H interstitial in amorphous In-Ga-Zn-O (In:Ga:Zn = 2:1:3), simulation cell of 162 atoms, sample ID 3, Fermi level at the conduction band bottom, energies vs. ½H₂
functional: HISS
remark: a learned potential made the glass; not checked against measurements
formation energy at the most stable site (charge +1): -0.79 eV
formation energy at the most stable site (charge -1, counting only the hydride at -1): 0.32 eV

hydrogen interstitial defect in a-Ga-Zn-O, Ga/Zn = 5/1, simulation cell of 174 atoms, sample ID 1, Fermi level at the conduction band bottom, energies vs. ½H₂
functional: HISS
remark: a learned potential made the glass; not checked against measurements; includes a lasting rearrangement of the glass
formation energy at the most stable site (charge -1, as a hydroxyl beside two trapped electrons): -0.46 eV